Formula  Symmetry  Method  Volume [Å³ per atom]
PtVHfS6  P3m1, trigonal  r²SCAN+rVV10  19.6
Ga3AlO4F4  P3m1, trigonal  DFT (LDA)  11.1